Calculated properties

compound & system & method & remark & change in s-orbital occupation in the atomic sphere relative to the same atom in the defect-free structure \\
\hline
InGaZnO$_{4}$ in the amorphous phase & In atom (with a share of the trapped electrons; neighbours O at 2.15, 2.23, 2.31, 2.31 and 2.34 Å; nearest metal In at 2.81 Å; 2.98 Å from the defect) at interstitial H (charge -1; as a hydroxyl; nearest metals Zn at 2.2 Å, Zn at 2.3 Å, Ga at 2.4 Å, In at 2.7 Å and In at 3.0 Å) & DFT (r2SCAN) & a learned potential made the glass; it may ionize in a larger cell; metals trap two of the electrons, and in HSE06 such forms are almost never as stable as charge +1; includes a lasting rearrangement of the glass & 0.12 \\